First-principles data

[r2SCAN+rVV10] KNa2NpCl6 (R3): μ_0M_s = 0.17 T
[r2SCAN+rVV10] InBr3 (C2/m): first-neighbor distance r(In–Br) = 2.69 angstrom